Calculated properties

HoRuB₂ in Pnma, no. 62; PBE; shear modulus 111 GPa; Young's modulus 279 GPa
AgTlPo in Pnma, no. 62; r²SCAN+rVV10; shear modulus 10 GPa; Young's modulus 28 GPa
Sc₃B₂H₄ in R3̄m, no. 166; PBE; shear modulus 102 GPa; Young's modulus 242 GPa
thallous oxide (Tl₂O) in P6₃mc, no. 186; r²SCAN+rVV10; shear modulus 14 GPa; Young's modulus 36 GPa
Na₂NiC₂ in P3̄m1, no. 164; r²SCAN+rVV10; shear modulus 24 GPa; Young's modulus 64 GPa
BeGa₂O₄ in Fd3̄m, no. 227; PBE; shear modulus 111.3 GPa; Young's modulus 278 GPa
LiHfCo₂H₆ in Fm3̄m, no. 225; r²SCAN; shear modulus 65 GPa; Young's modulus 171 GPa
uranyl oxide (UO₃) in P1̄, no. 2; r²SCAN+rVV10; shear modulus 42.2 GPa; Young's modulus 104 GPa
K₆Mg₅(CO₃)₈ in R3̄, no. 148; r²SCAN+rVV10; shear modulus 28 GPa; Young's modulus 76 GPa
Dy₄Ir₇Sn₆ in I4mm, no. 107; r²SCAN; shear modulus 49 GPa; Young's modulus 129 GPa
TiTaAlB₆ in P6̄m2, no. 187; PBE; shear modulus 204.6 GPa; Young's modulus 484 GPa
YSbTe in Pnma, no. 62; r²SCAN; shear modulus 39 GPa; Young's modulus 96 GPa
TlAlAs₂O₆ in P312, no. 149; r²SCAN+rVV10; shear modulus 33 GPa; Young's modulus 80 GPa
Ru₄Al₃B₂ in P4/mmm, no. 123; r²SCAN; shear modulus 122.4 GPa; Young's modulus 314 GPa
wurtzite lithium bromide; r²SCAN; shear modulus 7.2 GPa; Young's modulus 20 GPa [observed: LiBr (NaCl structure, Fm-3m): Young's modulus 37.67 GPa (polycrystal, 298 K, Voigt-Reuss-Hill average of single-crystal constants, from single-crystal elastic constants); LiBr (rock salt, Fm-3m): shear modulus 15.06 GPa (295 K, Hill average of single-crystal elastic constants, ultrasonic pulse)]
Pt₂HfGe in P6₃/mmc, no. 194; r²SCAN; shear modulus 58 GPa; Young's modulus 159 GPa